{"formula": "H interstitial in amorphous In-Ta-O (In:Ta = 5:1)", "xc": "r2SCAN", "remark": "a learned potential made the glass; not checked against measurements; the RPA puts such levels lower in energy; single trapped electrons weren't searched, and may be lower in hybrids; some of its traps are shallow in r2SCAN, and may ionise in a larger cell", "SD of the (+1/-1) CTL over sites [eV]": 0.25, "σ[ε(+1/-1)] over sites, any downhill hops included for each charge state [eV]": 0.24}